Experiment gives MnCr2S4 (Fd-3m) a saturation moment per atom of 0.171 μB (spinel, canted Yafet-Kittel spin structure).
Task: estimate the r2SCAN meta-GGA result for thiospinel MnCr2S4.
Answer: magnetic moment 0.86 Bohr magnetons per atom

Task: estimate the r2SCAN meta-GGA result for a (0001)-oriented Ti2Mo4CoAl surface [R-3m, #166].
Answer: specific surface energy 2.66 J/m2